r²SCAN+U predicts that monoclinic Mo5O14 (space group P2/m) has a highest magnetic moment on any atom of 1.21 μ_B, a Js of 0.00 T and an E(lowest non-FM order) − E(FM) of -32 meV per magnetic atom. r²SCAN+U+rVV10 predicts that orthorhombic MnHg2F6 (space group Pca21) (remark: the magnetic order is undecided) has a highest magnetic moment on any atom of 4.21 μ_B, a Js of 0.00 T, an absolute DOS spin polarization at EF of 0.00 % and an E(lowest non-FM order) − E(FM) of -10 meV per magnetic atom. r²SCAN predicts that monoclinic NiBaC (space group P21/m) has a highest magnetic moment on any atom of 0.08 μ_B, a Js of 0.04 T and an absolute DOS spin polarization at EF of 6 %. r²SCAN+U gives LaCoInO5 (space group P-1) a highest magnetic moment on any atom of 1.20 μ_B, a Js of 0.00 T and an E(lowest non-FM order) − E(FM) of -4 meV per magnetic atom. r²SCAN+rVV10 predicts that monoclinic CrHo2O2S4 (space group P21/c) (remark: 4f moments left out; the magnetic order is undecided) has a highest magnetic moment on any atom of 2.56 μ_B, a Js of 0.20 T, an absolute DOS spin polarization at EF of 49 % and an E(lowest non-FM order) − E(FM) of 0.0 meV per magnetic atom. r²SCAN gives TiMn2Rh (space group P4/mmm) (remark: the magnetic order is undecided) a highest magnetic moment on any atom of 3.93 μ_B, a Js of 0.46 T, an absolute DOS spin polarization at EF of 35 % and an E(lowest non-FM order) − E(FM) of -163 meV per magnetic atom. r²SCAN+U predicts that tetragonal V4O8PF (space group P4/n) has a highest magnetic moment on any atom of 1.46 μ_B, a Js of 0.00 T and an E(lowest non-FM order) − E(FM) of -23 meV per magnetic atom. r²SCAN gives monoclinic Ni2FeRe (space group C2/m) (remark: the magnetic order is undecided) a highest magnetic moment on any atom of 3.27 μ_B, a Js of 1.00 T, an absolute DOS spin polarization at EF of 37 % and an E(lowest non-FM order) − E(FM) of 0.0 meV per magnetic atom.